InAl4Sb5 (space group Imm2)
functional: r2SCAN+rVV10
theoretical density: 4.57 g/cm^3
energy relative to the most stable decomposition products: 3 meV atom⁻¹
cohesive energy: 3.39 eV atom⁻¹

HoAlO3 (space group Pnma)
functional: DFT-r2SCAN
theoretical density: 7.92 g/cm^3
energy relative to the most stable decomposition products: -6 meV atom⁻¹

Rb2V3O8 (space group P4bm)
functional: r2SCAN+U
theoretical density: 3.38 g/cm^3
energy relative to the most stable decomposition products: -25 meV atom⁻¹

ZrTi2O (space group Cmmm)
functional: r2SCAN+rVV10
theoretical density: 5.74 g/cm^3
energy relative to the most stable decomposition products: -30 meV atom⁻¹
cohesive energy: 6.26 eV atom⁻¹
electronic density of states at the Fermi level N(E_F): 0.56 per eV per atom

MgSn2O3 (space group Pnma)
functional: DFT-r2SCAN
theoretical density: 5.47 g/cm^3
energy relative to the most stable decomposition products: 98 meV atom⁻¹
cohesive energy: 4.60 eV atom⁻¹

VSe5 (space group P-1)
functional: r2SCAN+rVV10
theoretical density: 4.97 g/cm^3
energy relative to the most stable decomposition products: 41 meV atom⁻¹
cohesive energy: 3.47 eV atom⁻¹

RbAlH2 (space group Cmcm)
functional: r2SCAN+rVV10
theoretical density: 2.28 g/cm^3
energy relative to the most stable decomposition products: 7 meV atom⁻¹
cohesive energy: 2.57 eV atom⁻¹

Be15GaSn16P32 (space group P-4)
functional: HSEsol
theoretical density: 4.12 g/cm^3
energy relative to the most stable decomposition products: 29 meV atom⁻¹

Ra4SnSiS8 (space group Pmc2_1)
functional: r2SCAN+rVV10
theoretical density: 5.37 g/cm^3
energy relative to the most stable decomposition products: 15 meV atom⁻¹
cohesive energy: 4.57 eV atom⁻¹

RbTbS2 (space group R-3m)
functional: r2SCAN+rVV10
theoretical density: 4.71 g/cm^3
energy relative to the most stable decomposition products: -193 meV atom⁻¹

Y2Te5 (space group Cmcm)
functional: DFT-HSE06
theoretical density: 6.44 g/cm^3
energy relative to the most stable decomposition products: 22 meV atom⁻¹

Pb3(SeO3)2I2 (space group C2/c)
functional: DFT-r2SCAN
theoretical density: 6.56 g/cm^3
energy relative to the most stable decomposition products: -8 meV atom⁻¹
cohesive energy: 3.59 eV atom⁻¹
lab value: Pb3(SeO3)2I2 (monoclinic): density = 6.84 g/cm³ (calculated from X-ray cell)

Tl2ZnSnS4 (space group I-42m)
functional: r2SCAN+rVV10
theoretical density: 6.16 g/cm^3
energy relative to the most stable decomposition products: 30 meV atom⁻¹
cohesive energy: 3.37 eV atom⁻¹

Ca4N2S (space group Cmcm)
functional: r2SCAN+rVV10
theoretical density: 2.80 g/cm^3
energy relative to the most stable decomposition products: 12 meV atom⁻¹
cohesive energy: 4.49 eV atom⁻¹

Mg6Bi2PN (space group Fm-3m)
functional: DFT-r2SCAN
theoretical density: 5.07 g/cm^3
energy relative to the most stable decomposition products: 35 meV atom⁻¹
cohesive energy: 2.87 eV atom⁻¹

TiNbMo (space group Fmm2)
functional: DFT-r2SCAN
theoretical density: 7.81 g/cm^3
energy relative to the most stable decomposition products: 71 meV atom⁻¹
electronic density of states at the Fermi level N(E_F): 1.19 per eV per atom